DFT results

triclinic Cu2C3S3 (P-1), Be_Cu center (site 2 of 3), 1 of 8 replaced by DFT-PBEsol => ΔE_sub -0.47 eV
trigonal ordered Sn0.125Ge0.125Si0.75 (P3m1), Al_Ge center, 1 of 4 replaced by r²SCAN+SOC (remark: doubtful: it includes the strain energy of another functional's geometry) => ΔE_sub 0.49 eV
orthorhombic Sc2InAlN4 (Cmmm), Ca_Sc center, 1 of 8 replaced by revTPSS (remark: doubtful: it includes the strain energy of another functional's geometry) => ΔE_sub 3.53 eV
monoclinic Zn3Ta2O8 (C2/c), Pd_Ta center, 1 of 4 replaced by DFT-HSE06 => ΔE_sub 11.26 eV